Computed values

r²SCAN run on Si(111), with one H on each top Si atom, then modified (added HF: 5.2 per nm²), recoil ejection of SiF3 from the surface, kick along the outward normal to the group SiF3 as a whole, which has 1 Si-Si bond to the surface and whose Si lies 1.13 Å below the highest atom, 1.15 nm² cell at 0 K (remark: Bader's method divides the host's own bonds unreliably) finished: pre-kick Bader charge of the kicked Si = 2.08 e, average Bader charge on the bonded Si neighbours prior to recoil = 1.58 e